Computed values

Compound  System  Method  Remark  Bonded Si–O distance [Å]  Length of the Si–Si bond [Å]  Bonded Si–Ge distance [Å]  Length of the Si-C bond to the adsorbed species [Å]
Si0.5Ge0.5(100) with every Si–Ge dimer saturated by OH (on Si) and H (on Ge), adjacent dimers in a row oppositely oriented  surface Si atom (bonded to O, Si and Ge, and to C of the adsorbate; 1.5 Å below the adsorbate-free surface's top heavy atom) beside reacted CO (inserted into a surface Ge-Si bond), surface concentration Γ = 0.82 nm⁻²  r2SCAN+rVV10  one random arrangement of the alloy; other products may be lower  1.65  2.35  2.39  1.94